Computed values

formula & symmetry & case & theory & remark & result \\
\hline
vacancy of Mo beside an adatom of H in free-standing monolayer 2H-MoTe$_{2}$ & - & - & HSE06 & the defect holds the carrier little better than the perfect sheet does; the same atoms are lower as another defect; such values missed their lab check & charge-state transition level (-/2-) referenced to the VBM 1.59 eV; charge-state transition level (-/2-) under the CBM -0.02 eV; position of the -1/-2 defect transition level relative to E$_{vac}$ -3.63 eV \\
a vacancy of S beside a vacancy of S across the layer in free-standing monolayer GeS (puckered) & - & - & r²SCAN+rVV10 with spin–orbit coupling & such values missed their lab check & charge-state transition level (+/0) referenced to the VBM 0.17 eV; charge-state transition level (+/0) under the CBM 1.79 eV; position of the +1/0 defect transition level relative to E$_{vac}$ -5.17 eV; charge-state transition level (0/-) referenced to the VBM 1.54 eV; charge-state transition level (0/-) under the CBM 0.42 eV; position of the 0/-1 defect transition level relative to E$_{vac}$ -3.80 eV \\
diamond cubic Si & Fd-3m & Sb on Si's site next to interstitial Cl, net spin 1 μB at charge +1 and 0 μB at charge 0, in a metastable form at charge 0 & DD-r²SCAN & one charge is never the lowest (negative U); the pair isn't bound at some charges & charge-state transition level (+/0) referenced to the VBM 0.79 eV; charge-state transition level (+/0) under the CBM 0.36 eV \\
alpha-arsenic selenide & - & Cu interstitial & HSE06 & a lower state may be missing; less sure for a partly filled d or f shell; this method missed its lab check & charge-state transition level (+/-) referenced to the VBM 1.73 eV; charge-state transition level (+/-) under the CBM 0.32 eV \\
zircon-type ZrSiO$_{4}$ & - & complex formed by a F substitutional on O and a H interstitial, global-minimum configuration found for each charge state & r2SCAN & not checked against measurements & charge-state transition level (0/-) referenced to the VBM 5.18 eV; pressure coefficient of ε(0/-1) − E$_{V}$ 22 meV/GPa; d(E$_{C}$ − E$_{T}$)/dp, 0/-1 level 6 meV/GPa \\
B-tantala & C2/c & Mo substitutional on Ta & r²SCAN with HSE06 band edges & less sure for a partly filled d or f shell; the host's gap is unsure & charge-state transition level (+/0) referenced to the VBM 3.04 eV; charge-state transition level (+/0) under the CBM 1.70 eV \\
Os substituting for Mo in free-standing monolayer 2H-MoS$_{2}$ & - & - & dielectric-dependent range-separated hybrid r²SCAN & such values missed their lab check & charge-state transition level (2+/+) referenced to the VBM 0.51 eV; charge-state transition level (2+/+) under the CBM 2.25 eV; position of the +2/+1 defect transition level relative to E$_{vac}$ -6.15 eV; charge-state transition level (+/0) referenced to the VBM 1.35 eV; charge-state transition level (+/0) under the CBM 1.40 eV; position of the +1/0 defect transition level relative to E$_{vac}$ -5.31 eV \\
V_S–V_S vacancy pair (adjacent sites, same plane) in free-standing puckered ML SnS & - & - & HSE06 & the same atoms are lower as another defect; a charge is only barely stable; such values missed their lab check & charge-state transition level (0/-) referenced to the VBM 1.68 eV; charge-state transition level (0/-) under the CBM 0.56 eV; position of the 0/-1 defect transition level relative to E$_{vac}$ -3.54 eV \\